Sr2Y2O4IBr (space group P4mm) | r2SCAN meta-GGA | formation energy: -3.14 eV/atom
tantalum zinc nitride (Ta3ZnN) (space group No. 63) | DFT (PBEsol) | formation energy: -0.62 eV/atom
Nd-Cu-Cd compound Nd2Cu2Cd (space group No. 71) | r2SCAN meta-GGA (remark: doubtful: it includes the strain energy of another functional's geometry) | formation energy: -0.22 eV/atom
Ta-Ru-Cu compound Ta8Ru3Cu (space group No. 123) | r2SCAN+SOC | formation energy: -0.22 eV/atom